DFT-r2SCAN gives Heusler AlCu2Zr a density ρ of 6.82 g/cm³, a formation energy ΔEcp relative to the most competing phases of 7 meV per atom, a cohesive energy per atom of 4.66 eV atom⁻¹ and a Fermi-level density of states of 0.30 per eV per atom.